crystal & case & theory & remark & ¹⁷O C_Q [MHz] \\
\hline
InGaZnO$_4$ (amorphous) & O atom (bonded to 3 In and 2 Ga at 1.92 to 2.54 Å), no defects, quench #2 & LAK on r2SCAN geometries & such values missed their lab check; a learned potential made the glass; the sign means little, as η is near 1 & 2.45 \\